DFT results

rigid-ion Morse (force field) run on SrCaSc₄O₈ (F4̄3m, No. 216), ε_biax = +2.25% in the (110) plane, all other strains zero finished: energy relative to the unstrained cell = 12.80 meV/atom, mean in-plane stress, positive in tension = 6.206 GPa